Calculations on Ruddlesden-Popper Ba2SnO4 [I4/mmm] (+1% uniaxial strain along [110]) with HSE06+BSE yield a n at 589 nm including e–h interaction of 2.139.

Calculations on CoPt₂ [Immm, #71] with r²SCAN yield a net magnetization of 0.92 μB/atom.

With r²SCAN, we obtain for Al₄GaN₃O₃ [Pmm2, #25] an enthalpy of formation of -2.11 eV per atom.

With PBEsol, we obtain for In3GaSe6 [R3] an electronic density of states near the Fermi level (within about 0.2 eV) of 0.134 states/eV per atom.

Calculations on Al₃Pt₂ [P3̄m1, #164] with optB88-vdW yield an electronic density of states near the Fermi level (within about 0.2 eV) of 0.177 states/eV per atom.

Calculations on berndtite (tin disulfide) [P3̄m1, #164] (applied [112̄0]–[11̄00] shear of +4.5%) with r2SCAN+rVV10 yield an energy relative to the unstrained structure of 7.338 meV atom⁻¹ and a stress in shear of 2.268 GPa.

Calculations on Ag₂Ru₅ [I4/mmm, #139] with MACE-MPA-0 (machine-learned potential) yield a K0 of 179 GPa.

With SevenNet-l3i5+D3(BJ) (machine-learned potential), we obtain for Al₂O₁₁Sn₄ [P1̄, #2] a G_Hill of 59.79 GPa, a Young's modulus E in the Hill approximation of 155.7 GPa and a Poisson's ratio (Hill) of 0.302.